r2SCAN and r2SCAN+rVV10 predicts that W2MoSe2S4 in P-6m2 has a refractive index for light polarized perpendicular to the c axis of 3.715 and an index of refraction for c-polarized light of 2.259.
r²SCAN predicts that GeHg2Se4 in I-4 has a refractive index for light polarized perpendicular to the c axis of 3.106 and an index of refraction for c-polarized light of 2.993.
r²SCAN predicts that IrSSb in Pca2_1 has a n (E ∥ a) of 3.779, a refractive index for polarisation parallel to the b-axis of 3.776 and an index of refraction for c-polarized light of 3.797.
r2SCAN and r2SCAN+rVV10 predicts that AsBaSe2 in C2 has a refractive index n for polarisation along θ = 5° from z, φ = 0° from x of 2.408, a refractive index for polarisation parallel to the b-axis of 2.448 and a refractive index n for polarisation along θ = 85° from z, φ = 180° from x of 3.049.
r²SCAN gives Hf2(AsO4)2(SO4) in Cc a refractive index n for polarisation along θ = 16° from z, φ = 0° from x of 1.650, a refractive index for polarisation parallel to the b-axis of 1.677 and a refractive index n for polarisation along θ = 74° from z, φ = 180° from x of 1.677.
r²SCAN predicts that OS4Sr5 in I4 has a refractive index for light polarized perpendicular to the c axis of 2.047 and an index of refraction for c-polarized light of 2.049.
r²SCAN gives CdSnTe4Tl2 in I-42m a refractive index for light polarized perpendicular to the c axis of 3.363 and an index of refraction for c-polarized light of 3.529.
r2SCAN and r2SCAN+rVV10 gives BaS3 in P2_12_12 a n (E ∥ a) of 2.028, a refractive index for polarisation parallel to the b-axis of 2.512 and an index of refraction for c-polarized light of 2.519.
r²SCAN predicts that PtOF2 in Pca21 has a n (E ∥ a) of 2.557, a refractive index for polarisation parallel to the b-axis of 1.980 and an index of refraction for c-polarized light of 2.537.
r²SCAN predicts that H7Mg2Sm in P4_12_12 has a refractive index for light polarized perpendicular to the c axis of 2.390 and an index of refraction for c-polarized light of 2.424.
r²SCAN predicts that BeCdSe2 in Pna2_1 has a n (E ∥ a) of 2.423, a refractive index for polarisation parallel to the b-axis of 2.490 and an index of refraction for c-polarized light of 2.483.
r²SCAN gives LuScO3 in P63cm a refractive index for light polarized perpendicular to the c axis of 1.992 and an index of refraction for c-polarized light of 2.052.
r²SCAN gives Ag2BeSnSe4 in I-4 a refractive index for light polarized perpendicular to the c axis of 2.877 and an index of refraction for c-polarized light of 2.879.
r²SCAN predicts that F6Na2Pt in P321 has a refractive index for light polarized perpendicular to the c axis of 1.479 and an index of refraction for c-polarized light of 1.451. When F6Na2Pt (P321) is measured, the refractive index is 1.469 (single crystal, middle principal value) and the refractive index is 1.448 (single crystal, least principal value).
r²SCAN gives AsPRu in Pmn2_1 a n (E ∥ a) of 4.022, a refractive index for polarisation parallel to the b-axis of 4.606 and an index of refraction for c-polarized light of 4.366.
r2SCAN and r2SCAN+rVV10 predicts that InAlTe3 in Cc has a refractive index n for polarisation along θ = 71° from z, φ = 0° from x of 2.807, a refractive index for polarisation parallel to the b-axis of 2.850 and a refractive index n for polarisation along θ = 19° from z, φ = 180° from x of 2.951.